Simulation summary

We ran DFT-LDA on tetragonal Sr₄Sc₄In₃Ga (I4mm, #107) (-2% strain applied along the [110] axis) and found that its density of states within about 0.4 eV of the Fermi level is 0.829 states/eV per atom.
When Li3PSe4 (Pmn21) is calculated with GW (G0W0@HSE06), the calculated band gap is 3.79 eV.
We ran HSE06+BSE on orthorhombic GaSc₄N₅ (Imm2, #44) and found that its binding energy of the lowest direct exciton is 0.353 eV and its refractive index at 589 nm with excitons is 2.572.
We ran r2SCAN meta-GGA on trigonal SrBi₂S₆ (P3̄1m, #162) (+2% strain applied along the [11̄00] axis) and found that its mean transverse strain is -0.833 %.
When monoclinic Tl₂HSeBr (P2₁/m, #11) is calculated with r2SCAN meta-GGA, the mean electronic relative permittivity is 6.019 and the long-wavelength refractive index (mean over directions) is 2.453.
We ran GGA-PBEsol on monoclinic RbK₃Zn₂As₂H₂ (Pm, #6) (-1.2% strain applied along the [001] axis) and found that its energy relative to the unstrained cell is 0.243 meV/atom and its uniaxial stress, positive in tension is -0.251 GPa.
When Sc2CS (R3m) is calculated with DFT-LDA (remark: doubtful: the gap is so narrow that the bands may be crossed or inverted), the calculated band gap is 0.14 eV.
When tetragonal Hf₂Ta₂C₃ (I4/mmm, #139) is calculated with BEEF-vdW (remark: doubtful: it includes the strain energy of another functional's geometry), the energy of formation is -0.69 eV per atom.
When rhombohedral Mg₂ScTaO₆ (R3, #146) ((0001)-plane biaxial strain: +1.5%, cell clamped out of plane) is calculated with GGA-PBEsol, the static permittivity is 21.2.
We ran SCAN+rVV10 on cubic ZnScIrPt (F4̄3m, #216) and found that its density of states within about 0.2 eV of the Fermi level is 0.215 states/eV per atom and its mean Fermi velocity is 4.898 10⁵ m/s.
We ran r2SCAN meta-GGA on orthorhombic In₃Al₂As₄Sb (Imm2, #44) and found that its lowest optical phonon at the zone centre (negative if imaginary) is 43.25 cm⁻¹.
When orthorhombic Sc₂Mn₂NiRh₃ (Fmmm, #69) is calculated with optB86b-vdW (remark: doubtful: it includes the strain energy of another functional's geometry), the energy of formation is -0.50 eV per atom.
We ran SevenNet-l3i5 (machine-learned potential) on tetragonal MoPd₄ (I4/m, #87) (+1% equibiaxial strain in (001)) and found that its lowest optical phonon at the zone centre (negative if imaginary) is 107.8 cm⁻¹.
We ran WC on cubic Dy₂CuAu (Fm3̄m, #225) and found that its net moment is 2.37 μB per atom.
When GaVO4 (I41/amd) (at 6 GPa) is calculated with GGA-PBEsol (remark: doubtful: two programs disagree under PBEsol), the birefringence (extraordinary less ordinary index) is 0.095.
When Na2LiInCl6 (R3) is calculated with r2SCAN+D3(BJ)-ATM (remark: doubtful), the hole mass (harmonic mean over directions) is 4.185 m_e.